* added Sn atom in a-Ru72B28, initial guess: largest voids, structure relaxed, mean across sites: r²SCAN (remark: not checked against measurements; a learned potential made the glass) dissolution energy relative to bulk Sn 0.81 eV